Calculated properties

crystal, symmetry, case, theory, remark, result
orthorhombic Sr2Pd3AsP2, Immm, "neutral strontium-on-palladium antisite (site 1 of 4), 32 atoms per supercell, pure elements as reference", DFT-PBEsol, -, formation energy 1.1 eV
hexagonal Ti3Co2Ga3(10-10) surface, P-62m, 22.8-Å-thick slab, DFT-HSE06, -, calculated band gap 0.0 eV
4Ha-tantalum diselenide, -, "platinum incorporated on the tantalum sublattice (site 3 of 3), 25% Pt doping", rVV10, -, density of states within about 0.4 eV of the Fermi level 0.687 states/eV per atom
ThCr2Si2-type BaRh2As2, I4/mmm, "(101) surface, 7.7 Å film", DFT-r2SCAN, -, mean distance to the nearest neighbour 2.571 Å; distance between the film's outermost nuclei 6.627 Å; shortest distance between two atoms 2.351 Å
orthorhombic BaCaSn2O6, Pmn2_1, -, DFT-HSE06, -, calculated widest gap near the Fermi level 3.418 eV; calculated gap between filled and empty levels 3.418 eV
tetragonal Pd4Au4Bi(100) surface, I4/mmm, 8.7-Å-thick slab, PET-OMAD-S (machine-learned potential), -, surface energy 1.4 J/m²
rhombohedral KRhF6, R-3m, -, DFT-PBEsol, -, density of states within about 0.2 eV of the Fermi level 0.843 states/eV per atom; spin polarisation near the Fermi level -99.99 %; largest spin moment on one atom 0.922 μB
tetragonal Ca2AlO4, I4/mmm, "neutral native calcium interstitial, 35 atoms per supercell, pure elements as reference", optB86b-vdW, doubtful: it includes the strain energy of another functional's geometry, formation energy -3.9 eV
full-Heusler YPd2Sn(110) surface, -, 4.7-Å-thick slab, r2SCAN+SOC, doubtful, density of states within about 0.2 eV of the Fermi level 0.539 states/eV per atom
orthorhombic Ba2GaAsP(100) surface, Pmmn, 8.6-Å-thick slab, WC, -, electron affinity 2.9 eV
sigma-nickel pyrophosphate(010) surface, P2_1/c, 14.7-Å-thick slab, CHGNet 0.3.0 (machine-learned potential), not the ground state, surface energy 0.4 J/m²
monoclinic pentavanadium octasulfide (V5S8), C2/m, "boron incorporated on the sulfur sublattice (site 2 of 3), sublattice concentration 1/16", DFT-PBEsol, "doubtful: the moment doesn't fit the electron count, so bands are partly filled on this k-mesh", density of states within about 0.4 eV of the Fermi level 0.645 states/eV per atom; spin polarisation near the Fermi level 17.40 %; net spin moment of the cell 1.984 μB; largest spin moment on one atom 1.354 μB
PtGaSi, -, "(101)-oriented film, roughly 10 angstroms thick, using the ordered phase's crystallographic axes, outermost gallium atoms replaced by aluminum", DFT-r2SCAN, -, calculated band gap 0.0 eV
Cd3S2Te, P63mc, "neutral S vacancy (site 2 of 2), 48-atom cell, from the pure elements", MACE-MPA-0 (machine-learned potential), -, formation energy 2.6 eV
monoclinic MnVSe3, Pm, "neutral selenium vacancy (next to 3 Mn and 1 V), supercell of 30 atoms", r2SCAN+rVV10, doubtful, largest spin moment on one atom 4.220 μB
tetragonal Hf4FeIr3, I4/mmm, "neutral iridium vacancy (8-fold site), supercell of 32 atoms", DFT-r2SCAN, -, mean outward shift of the defect site's first shell of neighbours -0.062 Å; largest shift of a host atom 0.090 Å
monoclinic Hf3Pd2Al7, C2/m, -, OFR2, -, density of states within about 0.4 eV of the Fermi level 0.292 states/eV per atom
monoclinic Nb2S(100) surface, C2/m, 6.8-Å-thick slab, r2SCAN+SOC, doubtful: it includes the strain energy of another functional's geometry, surface energy 1.1 J/m²
tetragonal ScTiCo2(110) surface, P4/mmm, 4.2-Å-thick slab, rMS-RPBEl, doubtful, work function 3.6 eV
orthorhombic dicobalt silicide, -, "palladium incorporated on the cobalt sublattice (site 2 of 2), sublattice concentration 1/16", DFT-r2SCAN, -, lattice constant a 4.889 Å; lattice constant b 3.728 Å; lattice constant c 7.037 Å; mean distance from the doped site to its 13 nearest neighbours 2.579 Å; change in volume per atom 2.409 %
CuAu-ordered CuInS2, P-4m2, "Zn substituting for In, 10% Zn", DFT-PBEsol, -, calculated gap between filled and empty levels 0.000 eV
Ga3Al3N4P2, P3m1, "neutral N vacancy (site 3 of 4), 36-atom cell, from the pure elements", r2SCAN+D3(BJ)-ATM, -, formation energy 4.3 eV
orthorhombic CaIn2Te4, Cccm, "bromine incorporated on the tellurium sublattice (site 2 of 2), sublattice concentration 1/16", DFT-HSE06, -, calculated widest gap near the Fermi level 1.035 eV; calculated gap between filled and empty levels 0.000 eV
Mn2ZrCSi, Cmcm, -, DFT-HSE06, -, density of states within about 0.4 eV of the Fermi level 0.396 states/eV per atom; spin polarisation near the Fermi level 24.08 %; largest spin moment on one atom 2.158 μB